Computed values

CH4 adsorbed on fluorinated α-Al2O3(0001), with 15.3 bridging F per nm² (coverage 0.73 per nm², intact) was studied in HSE06-D3//r²SCAN+rVV10 (remark: not checked against measurements), where its adsorption energy E_ads (negative = exothermic) equals -0.14 eV.

Within rev-vdW-DF2, HNEtMe adsorbed on bare Cu(111) (undissociated, 1.14 molecules/nm²) (remark: the same calculation in r2SCAN+rVV10 missed its lab check) is found to have an adsorption energy E_ads (negative = exothermic) of -0.88 eV.

Within r²SCAN+rVV10, the BCl3/MgO(100) adsorption system with a bare substrate (undissociated, 0.71 molecules/nm²) (remark: not checked against measurements; a bond of the surface opens) is found to have an adsorption energy E_ads (negative = exothermic) of -2.27 eV.

the Si(CH3)3(N(C(CH3)(NCH3))(CH3)) adsorbate on a Ru(0001) slab was studied in rev-vdW-DF2 (remark: this method missed its lab check), where its E_ads (negative if bound) equals -2.07 eV and its E_f (vs. CH4(g), NH3(g), SiH4(g), H2(g)) equals 2.88 eV.

Within r²SCAN+rVV10, RuCp2 adsorbed on bare TiN(111), ending in Ti (undissociated, 1.08 molecules/nm²) (remark: this method missed its lab check; partly dissociated, with a bond stretched by over 18%; may include a change of the slab's magnetic state; the slab's magnetism is unchecked; the slab's magnetism is probably much exaggerated; at best metastable, as a reacted form is lower in r2SCAN+rVV10) is found to have an adsorption energy E_ads (negative = exothermic) of -4.32 eV.

aminated m-HfO2(001) (3.8 bridging NH2, 3.8 bridging OH per nm²) with adsorbed HBr (undissociated, 0.95 molecules/nm²) was studied in ωB97M-V//r²SCAN+rVV10 (remark: not checked against measurements; the surface is metastable, as it has a lower form; at best metastable, as a reacted form is lower in r2SCAN+rVV10), where its adsorption energy E_ads (negative = exothermic) equals -0.42 eV.

Within r²SCAN+rVV10//rev-vdW-DF2, CH3CH2CH2CH3 on Al-terminated γ-TiAl(110) (remark: the same calculation in rev-vdW-DF2 missed its lab check; the slab's lower magnetic state isn't used) is found to have an E_ads (negative if bound) of -0.33 eV and an E_form using CH4 gas and H2 gas as references of 1.89 eV.

Within ωB97M-V//r²SCAN+rVV10, tricarbonyl(1,3-cyclohexadiene)ruthenium adsorbed on amorphous Si2N2O with 1.7 NH2, 3.4 OH and 3.4 NH per nm² (undissociated, 0.85 molecules/nm²) (remark: not checked against measurements; one small patch, and a learned potential made the glass; the surface is metastable, as it has a lower form) is found to have an adsorption energy E_ads (negative = exothermic) of -0.87 eV.

an atom of fluorine adsorbed on NH2- and H-functionalized Si(100)-2×1 (one of each on every dimer, NH2 groups aligned on the same side of the row) (at an adsorbate coverage of 0.85 per square nanometre) was studied in HSE06-D3//r²SCAN+rVV10 (remark: not checked against measurements; a bond of the surface opens), where its adsorption energy E_ads (negative = exothermic) equals -3.76 eV and its adsorption energy relative to ½ F2 equals -2.99 eV.

Within r²SCAN+rVV10, C2H6 on β-Si3N4(0001) with surface coverages of 6.0 NH2/nm² and 6.0 NH/nm² (undissociated, 0.67 molecules/nm²) (remark: not checked against measurements) is found to have an adsorption energy E_ads (negative = exothermic) of -0.23 eV.

SiHI3 adsorbed on Si-terminated CoSi2(111) was studied in RPBE//rev-vdW-DF2 (remark: the same calculation in rev-vdW-DF2 missed its lab check), where its E_ads (negative if bound) equals 0.31 eV and its energy of formation from HI(g), SiH4(g) and H2(g) equals -1.49 eV.

adsorbed BH3 on Ir(111) with preadsorbed F at 7.8 atoms/nm² (supercell area of 1.03 nm²) was studied in optB88-vdW//rev-vdW-DF2 (remark: the same calculation in rev-vdW-DF2 missed its lab check on clean surfaces), where its E_ads (negative if bound) equals -2.65 eV and its change in adsorption energy relative to the clean surface (positive = weaker binding) equals -0.16 eV.

acetone adsorbed on α-cristobalite SiO2(101) with 4.9 single silanols per nm² (undissociated, 0.61 molecules/nm²) was studied in r²SCAN+rVV10 (remark: this method missed its lab check), where its adsorption energy E_ads (negative = exothermic) equals -0.85 eV.

AlMe2Cl adsorbed on fluorinated bixbyite Y2O3(111), with 9.3 F per nm² (undissociated, 0.52 molecules/nm²) was studied in HSE06-D3//r²SCAN+rVV10 (remark: not checked against measurements; one of several forms of this termination; counts from the monomer, though the vapour can be largely dimers), where its adsorption energy E_ads (negative = exothermic) equals -2.78 eV.

SiHF3 adsorbed on Ru/Si-terminated CsCl-type RuSi(110) was studied in r²SCAN+rVV10//rev-vdW-DF2 (remark: the same calculation in rev-vdW-DF2 missed its lab check; a pose with a barely broken bond is lower; some starts fell apart, so it may be short-lived), where its E_ads (negative if bound) equals -0.26 eV and its energy of formation from HF(g), SiH4(g) and H2(g) equals -4.42 eV.

Within RPBE//rev-vdW-DF2, MoF3 adsorbed on Mo/Si-terminated tetragonal MoSi2(110) (remark: the same calculation in rev-vdW-DF2 missed its lab check) is found to have an E_ads (negative if bound) of -2.77 eV and a formation energy, ΔE_form, using solid Mo, HF gas and H2 gas as references of -1.82 eV.

Within HSE06-D3//r²SCAN+rVV10, HfCp(NMe2)3 adsorbed on hydroxylated anatase TiO2(001), with 4.7 terminal OH per nm² (undissociated, 0.78 molecules/nm²) (remark: not checked against measurements; the real surface's reconstruction is left out; at best metastable, as a reacted form is lower in r2SCAN+rVV10) is found to have an adsorption energy E_ads (negative = exothermic) of -1.12 eV.

C6H6 on Si-terminated Mo3Si(110) was studied in r²SCAN+rVV10//rev-vdW-DF2 (remark: the same calculation in rev-vdW-DF2 missed its lab check), where its E_ads (negative if bound) equals -0.58 eV and its E_form using CH4 gas and H2 gas as references equals 6.69 eV.

Within optB88-vdW//rev-vdW-DF2, Al(Me-amd)(CH3)2 adsorbed on Al/Ni-terminated NiAl(110) (Me-amd: N,N'-dimethylacetamidinate) (remark: the same calculation in rev-vdW-DF2 missed its lab check) is found to have an E_ads (negative if bound) of -1.47 eV and a reaction energy to form it from solid aluminum and gaseous CH4, NH3 and H2 of 2.82 eV.

Within HSE06-D3//r²SCAN+rVV10, SiH3 adsorbed on Si0.5Ge0.5(100)-(2×1), with one H on each dimer atom (coverage 0.82 per nm², intact) (remark: not checked against measurements; one random arrangement of the alloy; at best metastable, as a reacted form is lower in r2SCAN+rVV10; a bond of the surface opens) is found to have an adsorption energy E_ads (negative = exothermic) of -1.08 eV.

Within RPBE-D3//r²SCAN+rVV10, atomic F adsorbed on bare β-Ga2O3(010) (coverage 0.73 per nm²) (remark: not checked against measurements; the gap nearly closes, so it's sensitive to the cell and method; the surface is metastable, as it has a lower form) is found to have an adsorption energy E_ads (negative = exothermic) of -3.82 eV and an adsorption energy relative to ½ F2 of -2.84 eV.

adsorbed MoO2Cl2 on Mo(110) with preadsorbed O at 10.7 atoms/nm² (supercell area of 1.12 nm²) was studied in RPBE//rev-vdW-DF2 (remark: the same calculation in rev-vdW-DF2 missed its lab check on clean surfaces; the layer rearranges into a higher form than its reference, and a lower one may exist; an adsorbed state may be short-lived; it may split as it lands; the layer has a lower arrangement that the search missed), where its E_ads (negative if bound) equals -0.52 eV and its change in adsorption energy relative to the clean surface (positive = weaker binding) equals 2.36 eV.

Within r²SCAN+rVV10, MeOH adsorbed on θ-TaN(0001), with a full layer of NH in the places of the next N (coverage 1.12 per nm², intact) (remark: not checked against measurements; an idealized termination) is found to have an adsorption energy E_ads (negative = exothermic) of -0.43 eV.

Within HSE06-D3//r²SCAN+rVV10, TiCl4 adsorbed on hydroxylated bixbyite In2O3(111), with 3.4 bridging OH per nm² (coverage 0.56 per nm², intact) (remark: not checked against measurements; a bond of the surface opens) is found to have an adsorption energy E_ads (negative = exothermic) of -3.07 eV.

HCHO on Al-terminated Al3Ta(110) was studied in RPBE//rev-vdW-DF2 (remark: the same calculation in rev-vdW-DF2 missed its lab check), where its E_ads (negative if bound) equals -0.87 eV and its energy of formation from CH4(g), H2O(g) and H2(g) equals 1.50 eV.

adsorbed N2 on the Si-terminated (011) surface of MnP-type RhSi (axis convention b < a < c) was studied in optB88-vdW//rev-vdW-DF2 (remark: the same calculation in rev-vdW-DF2 missed its lab check), where its E_ads (negative if bound) equals -0.15 eV and its E_form using NH3 gas and H2 gas as references equals 1.40 eV.

Within ωB97M-V//r²SCAN+rVV10, the NO/InP(110) adsorption system with a bare substrate (undissociated, 0.68 molecules/nm²) (remark: the same calculation in r2SCAN+rVV10 missed its lab check; a bond of the surface opens) is found to have an adsorption energy E_ads (negative = exothermic) of -0.19 eV.

Cl2 adsorbate on a clean amorphous InGaZnO4 substrate (undissociated, 0.86 molecules/nm²) was studied in rev-vdW-DF2//r²SCAN+rVV10 (remark: not checked against measurements; partly dissociated, with a bond stretched by over 18%; one small patch, and a learned potential made the glass; at best metastable, as a reacted form is lower in r2SCAN+rVV10), where its adsorption energy E_ads (negative = exothermic) equals -0.89 eV.

CO/W(110), clean surface (undissociated, 0.88 molecules/nm²) was studied in r²SCAN+rVV10 (remark: this method missed its lab check), where its adsorption energy E_ads (negative = exothermic) equals -2.31 eV.

Within RPBE-D3//r²SCAN+rVV10, H2S on the fully Si–H terminated 4H-SiC(0001) surface (undissociated, 1.02 molecules/nm²) (remark: not checked against measurements) is found to have an adsorption energy E_ads (negative = exothermic) of -0.15 eV.

Within RPBE, adsorbed BH3 on clean Pnma NiSi(010), with b the shortest cell edge (undissociated, 0.89 molecules/nm²) (remark: not checked against measurements; the thin slab distorts; counts from the monomer, though the vapour can be largely dimers; the surface is metastable, as it has a lower form) is found to have an adsorption energy E_ads (negative = exothermic) of -1.39 eV.

Within rev-vdW-DF2, SiI3CH2CHCH2 adsorbed on δ-Ni2Si(100) (b < a < c setting) with Ni termination (remark: this method missed its lab check; some starts fell apart, so it may be short-lived) is found to have an E_ads (negative if bound) of -2.45 eV and an E_f (vs. CH4(g), SiH4(g), HI(g), H2(g)) of -1.64 eV.